Compound & Symmetry & System & Theory & Remark & Result \\
\hline
zinc-blende ZnTe & - & P–H defect pair (P$_{\mathrm{Te}}$–H$_{\mathrm{i}}$) & hybrid DFT (HSE06) & - & net spin moment (charge 0) 0 μB; net spin moment (charge -2) 0 μB \\
alpha-Al2O3 & R-3c & F on O's site next to a vacancy of Al & hybrid DFT (HSE06) & F_O–v_Al(+3) can rearrange into a lower defect; the host may rearrange around F_O–v_Al(+3); another spin is within 0.1 eV & net spin moment (charge +3) 1 μB \\
ordered Hf$_{0.5}$Zr$_{0.5}$O$_{2}$ & No. 7 & Ta-on-Hf substitution, ordered mixed crystal & hybrid DFT (HSE06) & some electrons of Ta_Hf(-3) may be the host's own & net spin moment (charge -3) 0 μB \\
monoclinic Ga$_{2}$O$_{3}$ & - & C–S defect pair (C$_{\mathrm{O}}$–S$_{\mathrm{O}}$) & hybrid DFT (HSE06) & C_O–S_O(+6) may not be converged; the host may rearrange around C_O–S_O(+6) & net spin moment (charge +6) 0 μB \\
zinc-blende GaAs & No. 216 & N–N defect pair (N$_{\mathrm{As}}$–N$_{\mathrm{As}}$) & hybrid DFT (HSE06) & - & net spin moment (charge 0) 0 μB \\
zinc-blende BN & - & O–H defect pair (O$_{\mathrm{N}}$–H$_{\mathrm{i}}$) & hybrid DFT (HSE06) & - & net spin moment (charge +2) 0 μB; net spin moment (charge 0) 0 μB \\
wurtzite GaN & No. 186 & F–F defect pair (F$_{\mathrm{i}}$–F$_{\mathrm{i}}$) & hybrid DFT (HSE06) & the host may rearrange around F_i–F_i(+2); a lower state of F_i–F_i(+2) may be missing & net spin moment (charge +2) 2 μB \\
monoclinic HfO$_{2}$ & - & W–O defect pair (W$_{\mathrm{Hf}}$–O$_{\mathrm{i}}$) & hybrid DFT (HSE06) & the host may rearrange around W_Hf–O_i(-4) & net spin moment (charge -4) 2 μB \\